According to PET-OMAD-S (machine-learned potential), Pb2CGe in #115 has a lowest zone-center optical phonon frequency (negative if imaginary) of 49.83 cm-1. At the r²SCAN level, anduoite (ruthenium diarsenide) (-1.5% uniaxial strain along [010]) shows a lowest zone-center optical phonon frequency (negative if imaginary) of 134.4 cm-1. At the PBEsol level, MgKP in #129 shows a lowest zone-center optical phonon frequency (negative if imaginary) of 107.3 cm-1, an average electronic part of the relative permittivity of 6.114 and a n∞ (orientational average) of 2.473. At the PBEsol level, Ge2SeTe in P4/mmm shows a lowest zone-center optical phonon frequency (negative if imaginary) of -97.55 cm-1. At the r²SCAN level, ordered Sn0.5Ge0.5O2 in #65 shows a lowest zone-center optical phonon frequency (negative if imaginary) of 133.0 cm-1. According to PBEsol, Al2GaAs3 in #9 has a lowest zone-center optical phonon frequency (negative if imaginary) of 62.38 cm-1. According to SevenNet-l3i5 (machine-learned potential), dihafnium nitride (Hf2N) in #136 (+1.2% biaxial strain in the (001) plane) has a lowest zone-center optical phonon frequency (negative if imaginary) of 33.37 cm-1. At the PBE level, orthorhombic tridymite (silica) in #20 (+1% biaxial strain in the (001) plane) shows a lowest zone-center optical phonon frequency (negative if imaginary) of 37.73 cm-1. According to PET-MAD-S 1.6 (machine-learned potential), Ge9C in #160 has a lowest zone-center optical phonon frequency (negative if imaginary) of 48.63 cm-1. At the r²SCAN level, LiNbO3-type lithium tantalate (+1.5% uniaxial strain along [11-20], other dimensions held) shows a lowest zone-center optical phonon frequency (negative if imaginary) of 141.1 cm-1. At the PBE level, SnLiMg in #216 shows a lowest zone-center optical phonon frequency (negative if imaginary) of 147.2 cm-1. At the PET-OMat-S+D3(BJ) (machine-learned potential) level, CdI2-type hafnium diselenide (-1.5% biaxial strain in the (0001) plane) shows a lowest zone-center optical phonon frequency (negative if imaginary) of 88.55 cm-1.